Computed values

r²SCAN predicts that La2CoIr (space group Amm2) has a Néel temperature of 269 K, a TCW of 114 K, an energy span of the magnon dispersion of 362 meV and a maximum spin-wave velocity of 84 km/s.